{"compound": "inverse spinel NiGa₂O₄", "space_group": "Imma, No. 74", "method": "PBEsol+DMFT at 600 K", "magnetic ions' share of the states at the poorer edge of that gap [%]": 0.0}
{"compound": "Cr2SiO4", "space_group": "Fddd", "method": "PBEsol+DMFT at 600 K", "magnetic ions' share of the states at the poorer edge of that gap [%]": 79}
{"compound": "K2 Mn1 Pb1 S4", "space_group": "I222, No. 23", "system": "double counting: following, kelvin: 600", "method": "PBEsol+DMFT at 600 K", "magnetic ions' share of the states at the poorer edge of that gap [%]": 0.0}
{"compound": "Co1 Na3 O3", "space_group": "P-1, No. 2", "method": "PBEsol+DMFT at 600 K", "magnetic ions' share of the states at the poorer edge of that gap [%]": 75}
{"compound": "Cl3 K1 Mn1", "space_group": "Pnma, No. 62", "system": "double counting: following, kelvin: 600", "method": "PBEsol+DMFT at 600 K", "magnetic ions' share of the states at the poorer edge of that gap [%]": 0.0}
{"compound": "As3 K6 O1 Tc1", "space_group": "P6₃mc, No. 186", "system": "double counting: following, kelvin: 600", "method": "PBEsol+DMFT at 600 K", "magnetic ions' share of the states at the poorer edge of that gap [%]": 0.0}
{"compound": "trirutile NiTa₂O₆", "method": "PBEsol+DMFT at 600 K", "magnetic ions' share of the states at the poorer edge of that gap [%]": 2}
{"compound": "Ba2 Fe1 O4", "space_group": "Cmce, No. 64", "system": "double counting: following, kelvin: 600", "method": "PBEsol+DMFT at 600 K", "magnetic ions' share of the states at the poorer edge of that gap [%]": 46}
{"compound": "Ba1 Mn1 S2", "space_group": "P4/nmm, No. 129", "system": "double counting: following, kelvin: 600", "method": "PBEsol+DMFT at 600 K", "magnetic ions' share of the states at the poorer edge of that gap [%]": 0.0}
{"compound": "Fe3 O8 Zn3", "space_group": "C2/m, No. 12", "system": "double counting: following, kelvin: 600", "method": "PBEsol+DMFT at 600 K", "magnetic ions' share of the states at the poorer edge of that gap [%]": 9}
{"compound": "CrBr2", "space_group": "C2/m", "system": "double counting: following, kelvin: 600", "method": "PBEsol+DMFT at 600 K", "magnetic ions' share of the states at the poorer edge of that gap [%]": 66}
{"compound": "Na2TiCl4", "space_group": "Pbam", "method": "PBEsol+DMFT at 600 K", "magnetic ions' share of the states at the poorer edge of that gap [%]": 92}
{"compound": "Cr3 Li3 O8 Si1", "space_group": "P2/m, No. 10", "method": "PBEsol+DMFT at 600 K", "magnetic ions' share of the states at the poorer edge of that gap [%]": 81}
{"compound": "NiAs-type MnSe", "system": "double counting: following, kelvin: 600", "method": "PBEsol+DMFT at 600 K", "magnetic ions' share of the states at the poorer edge of that gap [%]": 26}
{"compound": "Cr2 S2 Se1", "space_group": "P-1, No. 2", "system": "double counting: following, kelvin: 600", "method": "PBEsol+DMFT at 600 K", "magnetic ions' share of the states at the poorer edge of that gap [%]": 37}
{"compound": "Fe1 K2 O3", "space_group": "Cmcm, No. 63", "system": "double counting: following, kelvin: 600", "method": "PBEsol+DMFT at 600 K", "magnetic ions' share of the states at the poorer edge of that gap [%]": 42}
{"compound": "Mn5 O8", "space_group": "C2/m, No. 12", "method": "PBEsol+DMFT at 600 K", "magnetic ions' share of the states at the poorer edge of that gap [%]": 61}
{"compound": "Cl3 Co1 Cs1", "space_group": "P6₃/mmc, No. 194", "method": "PBEsol+DMFT at 600 K", "magnetic ions' share of the states at the poorer edge of that gap [%]": 91}
{"compound": "FeBr3", "space_group": "R-3", "system": "double counting: following, kelvin: 600", "method": "PBEsol+DMFT at 600 K", "magnetic ions' share of the states at the poorer edge of that gap [%]": 22}
{"compound": "Fe1 O2 Y1", "space_group": "R-3m, No. 166", "system": "double counting: following, kelvin: 600", "method": "PBEsol+DMFT at 600 K", "magnetic ions' share of the states at the poorer edge of that gap [%]": 74}
{"compound": "Co1 Mn1 Se2", "space_group": "P-4m2, No. 115", "system": "double counting: following, kelvin: 600", "method": "PBEsol+DMFT at 600 K", "magnetic ions' share of the states at the poorer edge of that gap [%]": 46}
{"compound": "Ba2CoPtO6", "space_group": "P-3m1", "system": "double counting: following, kelvin: 600", "method": "PBEsol+DMFT at 600 K", "magnetic ions' share of the states at the poorer edge of that gap [%]": 28}
{"compound": "Cs2 Mn1 S2", "space_group": "Ibam, No. 72", "method": "PBEsol+DMFT at 600 K", "magnetic ions' share of the states at the poorer edge of that gap [%]": 0.0}
{"compound": "Ca2 Fe1 O4", "space_group": "P31m, No. 157", "system": "double counting: following, kelvin: 600", "method": "PBEsol+DMFT at 600 K", "magnetic ions' share of the states at the poorer edge of that gap [%]": 41}
{"compound": "Co1 Cs1 Ta1 Te4", "space_group": "I-4, No. 82", "system": "double counting: following, kelvin: 600", "method": "PBEsol+DMFT at 600 K", "magnetic ions' share of the states at the poorer edge of that gap [%]": 34}
{"compound": "I6 Li1 Mn1 Ti1", "space_group": "P312, No. 149", "system": "double counting: following, kelvin: 600", "method": "PBEsol+DMFT at 600 K", "magnetic ions' share of the states at the poorer edge of that gap [%]": 84}
{"compound": "MgMnCrSe3", "space_group": "Cm", "system": "double counting: following, kelvin: 600", "method": "PBEsol+DMFT at 600 K", "magnetic ions' share of the states at the poorer edge of that gap [%]": 0.0}
{"compound": "Br6 Li1 Mn1 Ti1", "space_group": "P312, No. 149", "method": "PBEsol+DMFT at 600 K", "magnetic ions' share of the states at the poorer edge of that gap [%]": 85}
{"compound": "α-MnS", "space_group": "Fm-3m, No. 225", "method": "PBEsol+DMFT at 600 K", "magnetic ions' share of the states at the poorer edge of that gap [%]": 0.0}
{"compound": "Ga1 Mn1 O6 Sc2", "space_group": "P-6m2, No. 187", "system": "double counting: following, kelvin: 600", "method": "PBEsol+DMFT at 600 K", "magnetic ions' share of the states at the poorer edge of that gap [%]": 63}
{"compound": "BaCu2O3", "space_group": "I41/amd", "method": "PBEsol+DMFT at 600 K", "magnetic ions' share of the states at the poorer edge of that gap [%]": 60}
{"compound": "Mn1 Na6 Te4", "space_group": "P6₃mc, No. 186", "system": "double counting: following, kelvin: 600", "method": "PBEsol+DMFT at 600 K", "magnetic ions' share of the states at the poorer edge of that gap [%]": 1}